Computed values

With r2SCAN, we obtain for La<sub>6</sub>IrO<sub>12</sub> [R-3] (temp. 300 K) a 100 × F<sub>cubic</sub>/F<sub>harmonic</sub> at classical thermal displacements of 15, a percentage of the inverse lifetime of heat-carrying phonons due to four-phonon collisions of 5 and a coherence contribution to lattice thermal conductivity in percent of 9.
Calculations on Ge<sub>2</sub>Se<sub>3</sub>S [Cm] with r2SCAN and r2SCAN+rVV10 yield an ε<sub>∞</sub> of 5.40, an ionic permittivity of 1.60, a refractive index of 2.32, a n<sub>max</sub> − n<sub>min</sub> of 0.582, a R (below E<sub>g</sub>) of 0.159 and an α<sub>e</sub> of 24.1 Å³ per formula unit.
Calculations on NaMg<sub>2</sub>(SO<sub>3</sub>)<sub>2</sub>(OH)·H<sub>2</sub>O [P-1] with r2SCAN+rVV10 and r2SCAN yield a frequency of the most intense Raman mode of 3376 cm⁻¹, a percentage share of the strongest Raman line in the spectrum's area of 16, a Raman efficiency of the strongest peak of 36 ×10⁻⁹ per cm per sr, a combined scattering efficiency of all Raman-active modes of 220 ×10⁻⁹ per cm per sr and an average electronic dielectric constant of 2.53.
With r2SCAN, we obtain for BaGa2B2O7 [Cmcm] (at 300 K) a 100 × F<sub>cubic</sub>/F<sub>harmonic</sub> at classical thermal displacements of 15, a percentage of the inverse lifetime of heat-carrying phonons due to four-phonon collisions of 17 and a coherence contribution to lattice thermal conductivity in percent of 8.
Calculations on Nb<sub>3</sub>P [P4<sub>2</sub>/n] with PBEsol yield a SC transition temperature (mu star = 0.10) of 3.0 K and a SC transition temperature (mu star = 0.16) of 0.97 K.
Calculations on LaCuAl3 [I4mm] with r2SCAN yield a TCR at 300 K of 0.38 % per K, a ρ(77 K) of 2.0 micro-ohm cm, a lowest 8 nm nanowire resistivity among the three axes at 300 K of 41 micro-ohm cm, a current-weighted electron mean free path at 300 K of 16 nm, a Drude relaxation time at 300 K of 18 fs and an electronic thermal conductivity κ<sub>e</sub> at 300 K estimated using the Wiedemann-Franz law of 51 W/m-K.
With r2SCAN, we obtain for Ti<sub>3</sub>VN<sub>4</sub> [Pm-3m] (temp. 300 K) (remark: metallic, and in good metals electrons carry most of the heat; the lattice part leaves out scattering by electrons, so may be too high) a κ<sub>L</sub> of 56 W/m-K, an isotopically pure κ<sub>ph</sub> of 62 W/m-K, a κ<sub>ph</sub> with boundary scattering for 100 nm grains of 19 W/m-K, a thermal diffusivity of the lattice of 17 mm²/s, a C<sub>V</sub> per unit volume of 3.25 MJ/(m³ K) and a heat-capacity-weighted anharmonic linewidth (% of frequency) of 1.2.
Calculations on Cu2GaAlSe4 [I-42m] (at 600 K) with r2SCAN yield an a-axis lattice thermal conductivity of a single 100 nm grain of 2.0 W/m-K, a κ<sub>L</sub> along b in a single 100 nm grain of 2.0 W/m-K and a single-grain lattice thermal conductivity κ<sub>l</sub> (c axis, 100 nm grain) of 1.4 W/m-K.
When Ca2Al2SiO7 (gehlenite, P-421m) is measured, the refractive index is 1.669 (single crystal, at 589 nm, in the basal plane, synthetic). Calculations on Ca2Al2SiO7 [P21] with r2SCAN yield a refractive index for light polarized at θ = 88° from z and φ = 180° from x of 1.675, a refractive index for light polarized at θ = 2° from z and φ = 0° from x of 1.684 and a refractive index for polarisation parallel to the b-axis of 1.685.
Calculations on Sr2Sb2O2Se3 [C2/m] with HSE06 yield an ε<sub>∞</sub> of 9.43, a refractive index of 3.07, a n<sub>max</sub> − n<sub>min</sub> of 1.493, a R (below E<sub>g</sub>) of 0.259 and an α<sub>e</sub> of 38.0 Å³ per formula unit.
Calculations on LaRhIn [P-62m] with r2SCAN yield a phonon energy at which the cumulative resistivity at 77 K reaches 50% of its total of 8.2 meV.
Calculations on holes in TaPtAl [F-43m] with r2SCAN with spin–orbit coupling (remark: The undoped crystal's own electrons and holes change the coefficient by 10 μV/K or more up to 10¹⁸ per cm³ at 600 K and up to 10¹⁹ at 900 K, and the second set's often at heavier doping and lower temperature too. Those values hang on the gap, and on giving electrons and holes the same relaxation time. HSE06 gives these bands a gap of 1.12 eV) yield a (S²σ/τ)_max at T = 300 K of 25 ×10¹⁰ W/(m K² s), a (S²σ/τ)_max at T = 600 K of 54 ×10¹⁰ W/(m K² s) and a (S²σ/τ)_max at T = 900 K of 83 ×10¹⁰ W/(m K² s).